Compound	Space group	Case	Functional	Remark	Result	expt.
Sc₅ZrRh₆	C2/m	substitutional Ag impurity at the Rh site (next to 6 Sc and 2 Zr), substituted fraction x = 1/18	r²SCAN+SOC	-	density of electronic states g(E) within roughly 0.4 eV on either side of the Fermi level 0.523 states/eV per atom	-
La₃Cu₂Al₃	P2₁/m	substitutional Zn impurity at the Al site (9-fold site), substituted fraction x = 1/12	hybrid DFT (HSE06)	-	ΔE_sub 0.29 eV	-
RhSi2	Cmce	neutral Rh vacancy, 48-atom cell	SOGGA	-	density of electronic states g(E) within roughly 0.4 eV on either side of the Fermi level 0.325 states/eV per atom	-
Co₃GaIn₃	R3̄m	-	DFT-PBEsol	-	density of electronic states g(E) within roughly 0.4 eV on either side of the Fermi level 0.639 states/eV per atom; spin polarization near EF -5.89 %; largest single-site spin moment (m_max) 0.393 μB	-
MgCd₂Se₂Te(112̄0) surface	P3m1	film thickness 6.6 Å	rMS-RPBEl	-	calculated lowest direct bandgap 2.087 eV	-
RuPt(101̄1) surface	R3̄m	film thickness 7.0 Å	DFT-PBEsol	-	vacuum work function 5.41 eV	-
La₂AgAl₇	P4̄m2	neutral La-on-Al antisite defect (site 2 of 5), 40 atoms per supercell, pure elements as reference	AM05	doubtful: it includes the strain energy of another functional's geometry	E_f 1.96 eV	-
Sr₃MnN₃	Cmcm	neutral N self-interstitial, 28-atom simulation cell	hybrid DFT (HSE06)	-	calculated largest gap near EF 1.298 eV; calculated HOMO-LUMO energy gap ΔEHL 1.298 eV; cell spin magnetic moment 1 μB; largest single-site spin moment (m_max) 1.869 μB	-
BaPb₃	-	(0001) thin film, around 14 Å in thickness	DFT-PBEsol	-	lattice parameter along the a axis 7.275 angstrom; average distance from each atom to its closest neighbor 3.367 angstrom; distance between the outermost atomic planes 11.16 angstrom	-
Ni₂B	I4/mcm	substitutional Na impurity at the Ni site, substituted fraction x = 1/16	DFT-PBEsol	-	ΔE_sub 3.08 eV	-
TiCo₆Al₅	Cmmm	neutral Al-on-Co antisite defect (next to 7 Al and 1 Ti), 36 atoms per supercell, pure elements as reference	r²SCAN+rVV10	doubtful: it includes the strain energy of another functional's geometry	E_f 0.68 eV	-
VW₃(110) surface	Fm3̄m	film thickness 8.8 Å	DFT (r2SCAN)	-	surface energy 3.42 J/m²	-
HfV₈W₃	P3m1	-	DFT-PBEsol	-	calculated band gap Eg 0.00 eV	-
Hf₃Ru₂Ni	P4/mmm	-	DFT (r2SCAN)	-	density of electronic states g(E) within roughly 0.2 eV on either side of the Fermi level 0.645 states/eV per atom	-
La₃Pt₃Ge	P1̄	neutral missing La atom (7-fold site), 28 atoms per supercell, pure elements as reference	DFT (r2SCAN)	-	E_f 3.29 eV	-
SrIn₅	P6/mmm	neutral Sr-on-In antisite defect (14-fold site), 36-site supercell, μ_Sr at the Sr-rich limit	DFT (r2SCAN)	doubtful	E_f -1.65 eV	-
A-type Y2O3	P-3m1	(10-11) surface, 16.6 Å film	hybrid DFT (HSE06)	-	calculated band gap Eg 1.43 eV	bulk Y2O3 (Ia-3): band gap 5.6 eV (approximate value)
TiTa₄Mo₅	P4/mmm	substitutional vanadium impurity at the Ti site, substituted fraction x = 1/4	DFT (r2SCAN)	-	lattice parameter along the a axis 3.206 angstrom; c 15.95 angstrom; mean distance between the dopant and its 8 nearest neighbours 2.718 angstrom; volumetric strain based on volume per atom -0.411 %	-
HfNb2TiO8	Imm2	(010) surface, 10.1 Å film	MACE-MPA-0 (machine-learned potential)	doubtful: a label or description may not fit the structure that was computed	surface energy 0.63 J/m²	-
ordered Ga₀.₄Al₀.₆N(001) surface	C2/m	film thickness 9.2 Å	r²SCAN+D3(BJ)-ATM	-	conduction band minimum below the vacuum level 2.83 eV	-
Y₃Si	Pnma	-	hybrid DFT (HSE06)	-	density of electronic states g(E) within roughly 0.4 eV on either side of the Fermi level 0.851 states/eV per atom	-
Hf5TiCo4Li6	Amm2	-	MACE-MPA-0 (machine-learned potential)	-	E_form -0.03 eV per atom	-
TaMoN	P4/nmm	Mn substituting for Mo, 1 in 8	hybrid DFT (HSE06)	-	density of electronic states g(E) within roughly 0.4 eV on either side of the Fermi level 0.255 states/eV per atom	-
VW5N6	P-6m2	-	HSE03	-	density of electronic states g(E) within roughly 0.4 eV on either side of the Fermi level 0.433 states/eV per atom	-